Simulation summary

Si–C bond cleavage in the low-k organosilicate cluster model Si(OH)<sub>3</sub>–CH<sub>3</sub> by F⁻ with NH<sub>4</sub>⁺ in aqueous solution, 3 further explicit waters, etchant at 1 mol/L, its parts already together, associative path; DLPNO-CCSD(T)/CBS//B3LYP-D4 plus ωB97M-V/SMD solvation (remark: this method missed its lab check; the change with temperature is unreliable); log10 of the Eyring rate per bond in s⁻¹ (80 °C, 1 mol/L of preassociated etchant) -13.5